Calculated properties

formula & case & theory & remark & result \\
\hline
melt-quenched amorphous InGaZnO₄ (quench rate 3 K/ps) & O atom (neighbours Ga at 1.83 Å (which has 4 O), Zn at 1.88 Å (4 O), Zn at 2.02 Å (4 O)), undefected host, quenched structure no. 7, broadening width 1 eV, energies corrected to reproduce the experimental peak in ZnO & LAK with a full core hole on r2SCAN geometries & not checked against measurements; a learned potential made the glass & O K-edge XAS peak cross-section (1st of 4 peaks) 1.11 Mb; oxygen K-edge photoabsorption cross section at peak 2 of 4 0.90 Mb; O K-edge NEXAFS cross section at the 3rd of 4 maxima 0.53 Mb; O K-edge absorption cross section at the 4th of 4 peaks 0.52 Mb \\
amorphous Ga-Zn-O with Ga:Zn = 1:5 & O atom (neighbours Zn at 1.84 Å (which has 4 O), Zn at 1.92 Å (4 O), Zn at 1.92 Å (4 O)), undefected host, quenched structure no. 4, broadening width 1 eV, energies corrected to reproduce the experimental peak in ZnO & r2SCAN with a full core hole & not checked against measurements; a learned potential made the glass & O K-edge XAS peak cross-section (1st of 4 peaks) 0.84 Mb; oxygen K-edge photoabsorption cross section at peak 2 of 4 0.90 Mb; O K-edge NEXAFS cross section at the 3rd of 4 maxima 0.52 Mb; O K-edge absorption cross section at the 4th of 4 peaks 0.43 Mb \\
amorphous InGaZnO_x (In/Ga/Zn molar ratio 1/3/2) & O atom (neighbours Ga at 1.84 Å (which has 4 O), Ga at 1.86 Å (5 O), In at 2.22 Å (6 O)), undefected host, quenched structure no. 8, broadening width 1 eV, energies corrected to reproduce the experimental peak in ZnO & LAK with a full core hole on r2SCAN geometries & not checked against measurements; a learned potential made the glass & O K-edge XAS peak cross-section (1st of 2 peaks) 1.17 Mb; oxygen K-edge photoabsorption cross section at peak 2 of 2 0.78 Mb \\
amorphous In-Zn oxide (In:Zn = 2:1) & O atom (neighbours Zn at 1.88 Å (which has 4 O), In at 2.09 Å (5 O), In at 2.13 Å (6 O); 3.49 Å from the defect) at an O vacancy (charge +2; the missing O was bonded to 3 In; nearest metals In at 2.1 Å, In at 2.5 Å, In at 2.8 Å, Zn at 3.0 Å and Zn at 3.3 Å), 1 eV broadening, energy scale calibrated to ZnO's measured peak & LAK with a full core hole on r2SCAN geometries & not checked against measurements; a learned potential made the glass; includes a lasting rearrangement of the glass & O K-edge XAS peak cross-section (1st of 4 peaks) 0.87 Mb; oxygen K-edge photoabsorption cross section at peak 2 of 4 0.76 Mb; O K-edge NEXAFS cross section at the 3rd of 4 maxima 0.44 Mb; O K-edge absorption cross section at the 4th of 4 peaks 0.47 Mb \\
amorphous InGaZnO_x (In/Ga/Zn molar ratio 2/1/2) & O atom (of a hydroxyl; neighbours Ga at 1.98 Å (which has 4 O), In at 2.24 Å (5 O), In at 2.31 Å (6 O); H at 1.031 Å; 1.03 Å from the defect) at interstitial H (charge +1; as a hydroxyl; nearest metals In at 2.6 Å, In at 2.7 Å, Ga at 2.7 Å, In at 2.8 Å and In at 3.0 Å), broadened by 1 eV, energy scale aligned to the experimental peak of ZnO & r2SCAN with a full core hole & not checked against measurements; a learned potential made the glass & O K-edge XAS peak cross-section (1st of 2 peaks) 1.00 Mb; oxygen K-edge photoabsorption cross section at peak 2 of 2 1.40 Mb \\
amorphous InGaZnO_x (In/Ga/Zn molar ratio 1/1/4) & O atom (neighbours Zn at 1.89 Å (which has 4 O), Zn at 1.94 Å (4 O), Zn at 1.95 Å (4 O)), undefected host, quenched structure no. 6, broadening width 1 eV, energies corrected to reproduce the experimental peak in ZnO & LAK with a full core hole on r2SCAN geometries & not checked against measurements; a learned potential made the glass & O K-edge XAS peak cross-section (1st of 4 peaks) 1.03 Mb; oxygen K-edge photoabsorption cross section at peak 2 of 4 0.75 Mb; O K-edge NEXAFS cross section at the 3rd of 4 maxima 0.49 Mb; O K-edge absorption cross section at the 4th of 4 peaks 0.45 Mb \\
amorphous InGaZnO_x (In/Ga/Zn molar ratio 3/1/1) & O atom (neighbours Ga at 1.85 Å (which has 4 O), In at 2.08 Å (6 O), In at 2.14 Å (5 O), In at 2.59 Å (5 O)), undefected host, quenched structure no. 8, broadening width 1 eV, energies corrected to reproduce the experimental peak in ZnO & LAK with a full core hole on r2SCAN geometries & not checked against measurements; a learned potential made the glass & O K-edge XAS peak cross-section (1st of 2 peaks) 1.17 Mb; oxygen K-edge photoabsorption cross section at peak 2 of 2 0.86 Mb \\
amorphous Ga2O3 & O atom (neighbours Ga at 1.76 Å (which has 4 O), Ga at 1.78 Å (4 O)), defect-free, quenched sample 5, 1 eV broadening, energy scale calibrated to ZnO's measured peak & r2SCAN with half a core hole & not checked against measurements; a learned potential made the glass & O K-edge XAS peak cross-section (1st of 2 peaks) 1.14 Mb; oxygen K-edge photoabsorption cross section at peak 2 of 2 0.62 Mb \\
amorphous Ga-Zn-O with Ga:Zn = 2:1 & O atom (neighbours Ga at 1.87 Å (which has 5 O), Zn at 1.87 Å (3 O), Zn at 1.93 Å (4 O)), undefected host, quenched structure no. 2, broadening width 1 eV, energies corrected to reproduce the experimental peak in ZnO & r2SCAN with half a core hole & not checked against measurements; a learned potential made the glass & O K-edge XAS peak cross-section (1st of 5 peaks) 0.90 Mb; oxygen K-edge photoabsorption cross section at peak 2 of 5 0.97 Mb; O K-edge NEXAFS cross section at the 3rd of 5 maxima 0.76 Mb; O K-edge absorption cross section at the 4th of 5 peaks 0.51 Mb; O K-edge absorption cross section at the 5th of 5 peaks 0.51 Mb \\
amorphous Ga-Zn-O with Ga:Zn = 1:1 & O atom (neighbours Ga at 1.92 Å (which has 4 O), Ga at 1.92 Å (4 O), Zn at 2.04 Å (5 O), Zn at 2.08 Å (4 O)), undefected host, quenched structure no. 3, broadening width 1 eV, energies corrected to reproduce the experimental peak in ZnO & r2SCAN with a full core hole & not checked against measurements; a learned potential made the glass & O K-edge XAS peak cross-section (1st of 2 peaks) 1.24 Mb; oxygen K-edge photoabsorption cross section at peak 2 of 2 1.40 Mb \\
amorphous InGaZnO_x (In/Ga/Zn molar ratio 2/2/1) & O atom (neighbours Ga at 1.82 Å (which has 4 O), Ga at 2.06 Å (5 O), Zn at 2.06 Å (4 O), In at 2.25 Å (6 O)), undefected host, quenched structure no. 7, broadening width 1 eV, energies corrected to reproduce the experimental peak in ZnO & LAK with a full core hole on r2SCAN geometries & not checked against measurements; a learned potential made the glass & O K-edge XAS peak cross-section (1st of 4 peaks) 1.10 Mb; oxygen K-edge photoabsorption cross section at peak 2 of 4 0.73 Mb; O K-edge NEXAFS cross section at the 3rd of 4 maxima 0.59 Mb; O K-edge absorption cross section at the 4th of 4 peaks 0.50 Mb \\
amorphous In-Ga-O with In:Ga = 1:5 & O atom (neighbours Ga at 1.82 Å (which has 5 O), Ga at 1.89 Å (5 O), Ga at 1.92 Å (5 O)), undefected host, quenched structure no. 7, broadening width 1 eV, energies corrected to reproduce the experimental peak in ZnO & r2SCAN with half a core hole & not checked against measurements; a learned potential made the glass & O K-edge XAS peak cross-section (1st of 3 peaks) 0.82 Mb; oxygen K-edge photoabsorption cross section at peak 2 of 3 0.90 Mb; O K-edge NEXAFS cross section at the 3rd of 3 maxima 0.99 Mb \\
amorphous Ga-Zn-O with Ga:Zn = 5:1 & O atom (neighbours Ga at 1.84 Å (which has 4 O), Ga at 1.87 Å (4 O), Ga at 1.93 Å (5 O)), undefected host, quenched structure no. 2, broadening width 1 eV, energies corrected to reproduce the experimental peak in ZnO & r2SCAN with half a core hole & not checked against measurements; a learned potential made the glass & O K-edge XAS peak cross-section (1st of 3 peaks) 1.21 Mb; oxygen K-edge photoabsorption cross section at peak 2 of 3 1.01 Mb; O K-edge NEXAFS cross section at the 3rd of 3 maxima 0.53 Mb \\
amorphous InGaZnO_x (In/Ga/Zn molar ratio 2/1/3) & O atom (neighbours Ga at 1.84 Å (which has 4 O), Zn at 2.01 Å (3 O), Zn at 2.07 Å (4 O), In at 2.23 Å (6 O); 2.29 Å from the defect) at an O vacancy (charge +2; the missing O was bonded to 1 Ga and 2 Zn; nearest metals Zn at 2.0 Å, Ga at 2.4 Å, Zn at 2.7 Å, Zn at 2.8 Å and Ga at 3.3 Å), broadened by 1 eV, energy scale aligned to the experimental peak of ZnO & LAK with a full core hole on r2SCAN geometries & not checked against measurements; a learned potential made the glass; includes a lasting rearrangement of the glass & O K-edge XAS peak cross-section (1st of 3 peaks) 0.94 Mb; oxygen K-edge photoabsorption cross section at peak 2 of 3 1.05 Mb; O K-edge NEXAFS cross section at the 3rd of 3 maxima 0.37 Mb \\
amorphous InGaZnO_x (In/Ga/Zn molar ratio 1/2/1) & O atom (neighbours Zn at 1.95 Å (which has 4 O), Ga at 1.95 Å (5 O), Ga at 2.02 Å (5 O), Zn at 2.03 Å (4 O)), undefected host, quenched structure no. 8, broadening width 1 eV, energies corrected to reproduce the experimental peak in ZnO & r2SCAN with a full core hole & not checked against measurements; a learned potential made the glass & O K-edge XAS peak cross-section (1st of 4 peaks) 1.42 Mb; oxygen K-edge photoabsorption cross section at peak 2 of 4 1.16 Mb; O K-edge NEXAFS cross section at the 3rd of 4 maxima 0.57 Mb; O K-edge absorption cross section at the 4th of 4 peaks 0.44 Mb \\
amorphous In-Zn-O with In:Zn = 1:2 & O atom (neighbours Zn at 1.91 Å (which has 4 O), Zn at 2.00 Å (5 O), In at 2.11 Å (6 O), Zn at 2.40 Å (5 O)), undefected host, quenched structure no. 3, broadening width 1 eV, energies corrected to reproduce the experimental peak in ZnO & r2SCAN with half a core hole & not checked against measurements; a learned potential made the glass & O K-edge XAS peak cross-section (1st of 2 peaks) 1.06 Mb; oxygen K-edge photoabsorption cross section at peak 2 of 2 1.13 Mb \\
amorphous InGaZnO_x (In/Ga/Zn molar ratio 1/3/6) & O atom (neighbours Ga at 1.80 Å (which has 4 O), Zn at 1.91 Å (4 O), Zn at 1.92 Å (4 O)), undefected host, quenched structure no. 6, broadening width 1 eV, energies corrected to reproduce the experimental peak in ZnO & r2SCAN with half a core hole & not checked against measurements; a learned potential made the glass & O K-edge XAS peak cross-section (1st of 4 peaks) 1.18 Mb; oxygen K-edge photoabsorption cross section at peak 2 of 4 1.11 Mb; O K-edge NEXAFS cross section at the 3rd of 4 maxima 0.77 Mb; O K-edge absorption cross section at the 4th of 4 peaks 0.57 Mb \\
amorphous In-Ga-Zn oxide (In:Ga:Zn = 3:2:1) & O atom (neighbours Ga at 1.84 Å (which has 4 O), Ga at 1.88 Å (4 O), Zn at 2.00 Å (5 O)), defect-free, quenched sample 8, 1 eV broadening, energy scale calibrated to ZnO's measured peak & r2SCAN with half a core hole & not checked against measurements; a learned potential made the glass & O K-edge XAS peak cross-section (1st of 2 peaks) 0.98 Mb; oxygen K-edge photoabsorption cross section at peak 2 of 2 1.23 Mb \\
amorphous In-Zn-O with In:Zn = 1:5 & O atom (neighbours Zn at 1.86 Å (which has 3 O), Zn at 1.95 Å (4 O), Zn at 2.14 Å (4 O), In at 2.17 Å (5 O); 2.46 Å from the defect) at an O vacancy (charge +2; the missing O was bonded to 1 In and 3 Zn; nearest metals Zn at 2.0 Å, Zn at 2.2 Å, Zn at 2.5 Å, In at 2.6 Å and In at 3.3 Å), broadened by 1 eV, energy scale aligned to the experimental peak of ZnO & LAK with a full core hole on r2SCAN geometries & not checked against measurements; a learned potential made the glass & O K-edge XAS peak cross-section (1st of 3 peaks) 0.75 Mb; oxygen K-edge photoabsorption cross section at peak 2 of 3 0.84 Mb; O K-edge NEXAFS cross section at the 3rd of 3 maxima 0.85 Mb \\
amorphous In-Zn-O with In:Zn = 5:1 & O atom (neighbours In at 2.02 Å (which has 4 O), In at 2.12 Å (6 O), In at 2.18 Å (6 O)), undefected host, quenched structure no. 1, broadening width 1 eV, energies corrected to reproduce the experimental peak in ZnO & LAK with a full core hole on r2SCAN geometries & not checked against measurements; a learned potential made the glass & O K-edge XAS peak cross-section (1st of 2 peaks) 0.85 Mb; oxygen K-edge photoabsorption cross section at peak 2 of 2 0.77 Mb \\
amorphous Ga-Zn-O with Ga:Zn = 1:2 & O atom (neighbours Ga at 1.82 Å (which has 4 O), Zn at 1.94 Å (4 O), Zn at 1.96 Å (4 O)), undefected host, quenched structure no. 4, broadening width 1 eV, energies corrected to reproduce the experimental peak in ZnO & r2SCAN with a full core hole & not checked against measurements; a learned potential made the glass & O K-edge XAS peak cross-section (1st of 3 peaks) 0.97 Mb; oxygen K-edge photoabsorption cross section at peak 2 of 3 0.88 Mb; O K-edge NEXAFS cross section at the 3rd of 3 maxima 0.50 Mb \\
amorphous In-Ga-Zn oxide (In:Ga:Zn = 1:4:1) & O atom (neighbours Ga at 1.84 Å (which has 4 O), Ga at 1.84 Å (4 O), Zn at 1.96 Å (5 O)), defect-free, quenched sample 6, rearranged to a lower form, 1 eV broadening, energy scale calibrated to ZnO's measured peak & r2SCAN with a full core hole & not checked against measurements; a learned potential made the glass & O K-edge XAS peak cross-section (1st of 2 peaks) 1.35 Mb; oxygen K-edge photoabsorption cross section at peak 2 of 2 0.43 Mb \\
amorphous In₂O₃ & O atom (neighbours In at 2.06 Å (which has 5 O), In at 2.12 Å (6 O), In at 2.35 Å (6 O)), undefected host, quenched structure no. 5, broadening width 1 eV, energies corrected to reproduce the experimental peak in ZnO & r2SCAN with half a core hole & not checked against measurements; a learned potential made the glass & O K-edge XAS peak cross-section (1st of 3 peaks) 0.90 Mb; oxygen K-edge photoabsorption cross section at peak 2 of 3 0.68 Mb; O K-edge NEXAFS cross section at the 3rd of 3 maxima 0.94 Mb \\
amorphous In-Ga-O with In:Ga = 1:2 & mean spectrum of 8 random O atoms, undefected host, quenched structure no. 6, broadening width 1 eV, energies corrected to reproduce the experimental peak in ZnO & r2SCAN with half a core hole & not checked against measurements; a learned potential made the glass & O K-edge XAS peak cross-section (1st of 2 peaks) 1.01 Mb; oxygen K-edge photoabsorption cross section at peak 2 of 2 0.92 Mb \\
amorphous InGaZnO_x (In/Ga/Zn molar ratio 10/1/1) & O atom (neighbours Zn at 1.96 Å (which has 4 O), In at 2.15 Å (5 O), In at 2.27 Å (6 O), In at 2.33 Å (6 O); 2.14 Å from the defect) at an O vacancy (charge +2; the missing O was bonded to 2 In and 2 Zn; nearest metals Zn at 2.2 Å, In at 2.3 Å, In at 2.5 Å, Zn at 2.5 Å and In at 3.4 Å), broadened by 1 eV, energy scale aligned to the experimental peak of ZnO & LAK with a full core hole on r2SCAN geometries & not checked against measurements; a learned potential made the glass & O K-edge XAS peak cross-section (1st of 4 peaks) 0.76 Mb; oxygen K-edge photoabsorption cross section at peak 2 of 4 0.71 Mb; O K-edge NEXAFS cross section at the 3rd of 4 maxima 0.76 Mb; O K-edge absorption cross section at the 4th of 4 peaks 0.68 Mb \\
amorphous InGaZnO_x (In/Ga/Zn molar ratio 2/3/1) & O atom (of a hydroxyl; neighbours In at 2.09 Å (which has 6 O), Ga at 2.15 Å (5 O), In at 2.29 Å (6 O); H at 0.978 Å; 0.98 Å from the defect) at interstitial H (charge +1; as a hydroxyl; nearest metals Ga at 2.5 Å, In at 2.6 Å, Ga at 2.7 Å, In at 2.9 Å and Ga at 2.9 Å), broadened by 1 eV, energy scale aligned to the experimental peak of ZnO & LAK with a full core hole on r2SCAN geometries & not checked against measurements; a learned potential made the glass & O K-edge XAS peak cross-section (1st of 2 peaks) 1.14 Mb; oxygen K-edge photoabsorption cross section at peak 2 of 2 1.09 Mb \\
amorphous In-Ga-O with In:Ga = 1:1 & O atom (neighbours In at 2.22 Å (which has 5 O), In at 2.24 Å (5 O), Ga at 2.24 Å (5 O), In at 2.30 Å (5 O); 2.42 Å from the defect) at an O vacancy (charge +2; the missing O was bonded to 2 In and 1 Ga; nearest metals In at 1.9 Å, In at 2.3 Å, Ga at 2.6 Å, Ga at 3.1 Å and In at 3.2 Å), broadened by 1 eV, energy scale aligned to the experimental peak of ZnO & r2SCAN with half a core hole & not checked against measurements; a learned potential made the glass & O K-edge XAS peak cross-section (1st of 2 peaks) 1.36 Mb; oxygen K-edge photoabsorption cross section at peak 2 of 2 1.11 Mb \\
amorphous In-Zn-O with In:Zn = 1:3 & O atom (neighbours Zn at 1.96 Å (which has 4 O), Zn at 2.05 Å (4 O), Zn at 2.09 Å (4 O), In at 2.16 Å (6 O)), undefected host, quenched structure no. 6, broadening width 1 eV, energies corrected to reproduce the experimental peak in ZnO & r2SCAN with a full core hole & not checked against measurements; a learned potential made the glass & O K-edge XAS peak cross-section (1st of 3 peaks) 1.14 Mb; oxygen K-edge photoabsorption cross section at peak 2 of 3 0.57 Mb; O K-edge NEXAFS cross section at the 3rd of 3 maxima 0.52 Mb \\
amorphous In-Ga-Zn oxide (In:Ga:Zn = 1:1:2) & O atom (of a hydroxyl; neighbours Ga at 2.07 Å (which has 5 O), In at 2.12 Å (4 O); H at 0.979 Å; 0.98 Å from the defect) at interstitial H (charge +1; as a hydroxyl; nearest metals Ga at 2.5 Å, In at 2.6 Å, In at 2.7 Å, Ga at 2.9 Å and Zn at 3.0 Å), 1 eV broadening, energy scale calibrated to ZnO's measured peak & LAK with a full core hole on r2SCAN geometries & not checked against measurements; a learned potential made the glass & O K-edge XAS peak cross-section (1st of 2 peaks) 1.38 Mb; oxygen K-edge photoabsorption cross section at peak 2 of 2 0.81 Mb \\